Li4AlCrO6 (lithium aluminum chromium oxide) in C2 by r²SCAN+U => energy above hull 68 meV/atom, density 3.45 g/cm³
Sc-Fe-Pd compound Sc2FePd in P4/mmm by r²SCAN => field gradient Vzz (Sc) 0.32 ×10²¹ V/m², field gradient's asymmetry (Sc) 0.00, quadrupole coupling size (Sc) 1.71 MHz, highest NQR line (Sc) 0.366 MHz, field gradient Vzz (Fe) 0.41 ×10²¹ V/m², field gradient's asymmetry (Fe) 0.00
La-Mg-Co compound La3MgCo8 in P3m1 by r²SCAN => net moment 0.0 μB per atom
ordered Ba1.5Sr0.5TcN3 in P-3m1 by r²SCAN => electron mass (in the ab plane) 2.3 m_e, electron mass (along c) 2.8 m_e
IrSSb in Pca21 by r²SCAN => electron density of states mass 0.68 m_e, effective density of conduction states at 300 K 1.4e+19 per cm³, distance to the next conduction band 0.50 eV, hole mass 0.72 m_e, hole density of states mass 1.9 m_e, effective density of valence states at 300 K 6.6e+19 per cm³
Sr-Ag-Sn compound Sr2Ag2Sn3 in Cmcm by r²SCAN => colour CIELAB (L*) 76, colour CIELAB (a*) -3, colour CIELAB (b*) -1, colour CIELAB (C*) 3
Sr2CuO2IBr in I4mm by HSE => sizes of the largest moments within atomic spheres (Cu) 0.67 μB
CaY2Si3O10 in P-1 by HSE => calculated band gap 6.8 eV
Ca2IrSb2 in C2/m by r²SCAN+rVV10 => wavelength (dip in reflectance) 630 nm, reflectance (dip in reflectance) 36 %
C2H10AlN in P21/c by HSE => calculated band gap 6.3 eV
Ti-Cu-Zn-In compound TiCuZnIn in Pmmm by r²SCAN => unscreened plasma energy of free electrons 3.19 eV, least unscreened plasma energy over polarisations 2.92 eV, lowest plasmon 13.56 eV, plasmonic quality −ε1/ε2 at 633 nm 0.00, sunlight absorbed by an opaque piece 45 %, daylight through a 10 nm film 37 %
C26H36Al2Cl6N2 in P-1 by r²SCAN+rVV10 => electrons per atom (filled shells, N 2p) 3.4, band centre from the valence band top (filled shells, N 2p) -5.87 eV, electrons per atom (filled shells, H 1s) 0.7, band centre from the valence band top (filled shells, H 1s) -4.90 eV, electrons per atom (filled shells, Al 3p) 0.8, band centre from the valence band top (filled shells, Al 3p) -3.32 eV
CuFeI2Cl2 in P1 by r²SCAN+U+rVV10 => net moment 0.0 μB per atom
KLiUSe3 (potassium lithium uranium selenide) in P21/m by r²SCAN+rVV10 => site moments (U) 1.98 μB
Au5InSb2 (gold indium antimonide) in P21/m by r²SCAN => states at Fermi level with spin-orbit coupling 0.30 per eV per atom
Ca3PbSe4 (calcium lead selenide) in Cmmm by r²SCAN+rVV10 => nearest neighbours (Ca–Se) 2.94 Å, nearest neighbours (Pb–Se) 3.04 Å